Simulation summary

Task: estimate the ωB97M-V//ωB97X-D3(BJ) result for the gas-phase dissociation SrBr2⁺ → SrBr + Br⁺ (remark: not checked against measurements).
Answer: fragmentation energy at 0 K 7.28 eV

Task: estimate the r2SCAN result for magnesium-doped ZnO, hexagonal BN-like polymorph with planarity enforced, 50% cation-site doping (stress-free, one quasi-random Zn24Mg24O48 cell) (remark: not checked against measurements).
Answer: energy above the wurtzite phase 17.5 meV per formula unit

Task: estimate the HSE06 result for an interstitial O2 molecule in amorphous In-Zn oxide (In:Zn = 2:1) (mean over sites beside voids, Fermi level at the conduction band minimum, against O2 gas) (remark: a learned potential made the glass; not checked against measurements, and a related check on crystals missed; without dispersion).
Answer: E_f (q = 0) 1.36 eV, E_f (q = -1) 0.75 eV and E_f (q = -2) 0.49 eV

Q: What does r2SCAN+rVV10 give for the reaction HfCp(OMe)3 → Hf(C5H5)(OMe)2* + OMe* (HfCp(OMe)3 = (cyclopentadienyl)trimethoxohafnium) on amorphous TiO2 with 4.1 OH per nm² (1.46 nm² cell) (remark: one patch of a glass that a learned potential made; the saddle may be that of another motion)?
A: The Hf–O separation at the saddle point for the bond that forms is 2.13 angstrom, the O–Ti separation at the saddle point for the bond that forms is 1.85 angstrom, the Hf–O separation at the saddle point for the bond that breaks is 3.04 angstrom and the lower bound on the magnitude of the imaginary vibrational frequency at the transition state is 35 cm-1.

Q: What does r2SCAN+rVV10 give for a shorted capacitor of polar (Pca21) Hf0.5Zr0.5O2 (001) between Mo(110) electrodes (8 cation planes thick, ordered alloy, bcc Mo strained to fit the film, abrupt single-domain model, polarization counted from cubic fluorite, with Al in place of all the outermost cations and 1/2 O removed for each outermost cation at its top interface, polarized away from the top interface, planes counted from the interface that the polarization points away from) (remark: not checked against measurements)?
A: The LDOS at E_F (cation plane 7) is 0.0080 per eV per cation and the LDOS at E_F (cation plane 8) is 0.19 per eV per cation.

Q: What does ωB97M-V//ωB97X-D3(BJ) give for the gas-phase dissociation TeCl(OEt)⁻ → TeCl + OEt⁻ (remark: not checked against measurements)?
A: The fragmentation energy at 0 K is 2.54 eV.

Task: estimate the ωB97M-V/SMD//B3LYP-D4 with 12 explicit outer waters result for the aqueous species Fe(CN)₄(H₂O)₂⁻ (octahedral, doublet, ligand bound by 4 C; ligand, in any protonation state: cyanide).
Answer: net IAO charge on the outer-sphere waters 0.06 e

Task: estimate the PBE0-D3(BJ) result for the gas-phase reaction TeHBr → TeH + Br.
Answer: reactant Te-Br distance to the leaving group 2.485 angstrom, overall Wiberg-Mayer bond order between the leaving ligand and the rest of the complex 0.95, relaxed force constant of the breaking bond 205 N/m, Σq_Bader over the atoms of the leaving ligand, reactant state -0.35 e and bond snapping energy (electronic, unrelaxed fragments) 246 kJ/mol

Q: What does scalar-relativistic CCSD(T) give for the I + Ir system (two neutral atoms in free space) (lowest electronic state found, head-on collision, by centre-of-mass energy) (remark: not checked against measurements)?
A: The r_min(E = 300 eV) is 1.021 angstrom, the r_min(E = 1000 eV) is 0.765 angstrom and the r_min(E = 3000 eV) is 0.564 angstrom.

Q: What does RPBE//r2SCAN+rVV10 give for an inhibitor layer of methanesulfonic acid (bound by MeSO3H → CH3SO3* + ½ H2) on bare TiN(100) (1.78 nm² cell) (remark: r2SCAN+rVV10 missed its lab check on layers' densities and losses)?
A: The saturation coverage θ_sat (filled until no sites remain or further molecules gain over 2.0 eV less than the first) is 5.6 molecules per nm².

Task: estimate the r2SCAN result for wurtzite-structure ZnO with 8.33% of its cation sites occupied by Be ((0001) film at -1% biaxial strain, one quasi-random Zn44Be4O48 cell) (remark: not checked against measurements).
Answer: open-circuit longitudinal sound velocity along the c axis 6.84 km s⁻¹

Task: estimate the dielectric-dependent r2SCAN hybrid on r2SCAN geometries result for the Shockley partial of 90° character in aluminium arsenide (No. 216) (Burgers vector 1/6⟨112⟩, line along ⟨110⟩, glide plane (111), core structure: glide set, with the double-period reconstruction, dipole array with cores 20 Å apart) (remark: not checked against measurements).
Answer: total energy per unit length of dislocation line, E_core + E_el + E_SF, Al/As core average 0.642 eV/Å

Task: estimate the LAK ΔSCF on r2SCAN geometries result for a Ga atom (neighbours O at 1.86, 1.86, 2.10 and 2.12 Å; H at 1.61 Å; nearest metal Zn at 3.09 Å; 1.5 Å from the defect) at an O vacancy holding one H (charge +1; as H on metal; the missing O was bonded to 1 In and 2 Ga; nearest metals Ga at 1.5 Å, Ga at 2.0 Å, In at 2.5 Å, In at 3.2 Å and Ga at 3.6 Å) in amorphous InGaZnO₄ cooled from the melt at 3 K/ps (remark: not checked against measurements; a learned potential made the glass; includes a lasting rearrangement of the glass; without the cell's charged background, about 0.2 eV higher per unit of positive charge).
Answer: gallium 2p core-level binding energy minus its mean value in the film without defects 0.48 eV

Task: estimate the PBEsol result for diffusion of the Ge interstitial or interstitialcy along the Σ7 (321)[-111] symmetric tilt grain boundary in diamond-cubic Si (charge 0) (remark: not checked against measurements).
Answer: energy of segregation of the defect from the Si bulk (negative when exothermic) -2.08 eV

Q: What does r2SCAN+rVV10 with HSE06 band edges give for interstitial Ti in γ-InSe (R3m) (in the growth that favours it most, with chemical potentials relative to the elements of -1.48 eV for Ti) (remark: a lower state may be missing; not checked against measurements)?
A: The defect formation energy ΔH_D,q (q = +2, E_F = E_V) is 0.43 eV, the defect formation energy ΔH_D,q (q = +1, E_F = E_V) is 1.51 eV and the formation energy with the Fermi level at midgap is 1.59 eV.

Task: estimate the r2SCAN-D4//ωB97X-D3(BJ) result for gaseous V(SH)2⁺ (triplet, cation of: bis(sulfanyl)vanadium).
Answer: electronic energy difference E(quintet) − E(triplet) 0.83 eV

Task: estimate the harmonic transition-state theory on rev-vdW-DF2 result for the reaction Ti(N(CH3)2)2(C2H4)Cl* → Ti(N(CH3)2)2Cl* + C2H4* on Al-terminated Al3Ti(110) (remark: this method missed its lab check on barriers; DFT didn't follow the whole path).
Answer: log10 of the forward rate constant in s⁻¹ at 200 °C 6.7, log10 of the forward rate constant in s⁻¹ at 300 °C 7.8, log10 of the forward rate constant in s⁻¹ at 400 °C 8.6 and log10 of the backward rate constant in site⁻¹ s⁻¹ at 300 °C and unit coverages 5.1

Task: estimate the ωB97X-D3(BJ) result for gaseous ZnMe(NiPr2)⁻ (doublet, anion of: (diisopropylamido)(methyl)zinc) (remark: the ion is at best metastable).
Answer: E_ZPE 6.212 eV

Task: estimate the r2SCAN result for the fcc Cu(001) / Si-terminated C11b MoSi2(001) junction (listed from the bottom up, matched at 8:5 surface cells, strained by up to 0.1%, each crystal's close-packed rows turned from the last one's by 18°) (remark: an idealized interface).
Answer: interlayer separation at the Cu/MoSi₂ interface, Cu underneath 1.52 angstrom, smallest Cu–Si spacing between the lower Cu and the upper MoSi₂ 2.27 angstrom and smallest Cu–Mo spacing between the lower Cu and the upper MoSi₂ 2.82 angstrom

Task: estimate the rev-vdW-DF2//r2SCAN+rVV10 result for the reaction O-H* + HfCl4 → O-HfCl3* + HCl (first ligand exchange) on dried amorphous SiO2, with strained, exposed Si and 1.4 free OH per nm² (1.45 nm² cell) (remark: not checked against measurements; one patch of a glass that a learned potential made).
Answer: pre-reaction adsorption energy, negative when bound -1.00 eV, reaction energy from separated reactants to separated products -0.29 eV, energy change from separated reactants to products still adsorbed on the surface -0.68 eV and product desorption energy 0.39 eV

Q: What does r2SCAN give for KAu₄Sn₂ (No. 120) (r2SCAN structure)?
A: The a-axis ρ₀λ figure of merit in the constant-mean-free-path approximation is 22.9 ×10⁻¹⁶ Ω m², the ρλ along the c axis at constant λ is 13.2 ×10⁻¹⁶ Ω m² and the resistivity scaling figure of merit ρλ (constant-λ approximation, from orientation-averaged σ) is 18.4 ×10⁻¹⁶ Ω m².

Q: What does r2SCAN give for a Zn_{Hf} center in hafnium orthosilicate (No. 141) (in its lowest form at each charge) (remark: not checked against measurements)?
A: The V_rel (q = 0) is 2.1 Å3, the slope of the defect formation energy versus biaxial strain in the (001) plane (tensile positive) for charge state 0 is 45 meV/%, the strain derivative of the defect formation energy for uniaxial stress along [100] (tensile strain positive), charge state 0, minimum over defect orientations is -13 meV/% and the strain derivative of the defect formation energy for uniaxial stress along [100] (tensile strain positive), charge state 0, maximum over defect orientations is 56 meV/%.

Task: estimate the RPBE//PBE0-D3(BJ) result for the gas-phase reaction Al(CH3CH(CH3)O)(N(CH3)2)2 → Al(CH3CH(CH3)O)(N(CH3)2) + N(CH3)2 (remark: not checked against measurements).
Answer: reaction enthalpy at 298 K 303.4 kJ/mol

Q: What does PBEsol on r2SCAN+rVV10 geometries give for a freestanding ZrO₂ membrane with (001) faces and 6 cation layers, derived from the tetragonal P42/nmc polymorph (indexed on a 3.6 × 3.6 × 5.2 Å cell, 2×1 cell, bare) (remark: not checked against measurements)?
A: The specific surface energy (mean of both faces) is 1.4 J/m2, the E − E(bulk monoclinic P21/c) is 442.7 meV per cation, the polymorph energy of the bulk from which the slab was cut, measured from the monoclinic (P21/c) bulk is 78.7 meV per cation and the absolute value of the vacuum-level discontinuity across the film is 0.00 eV.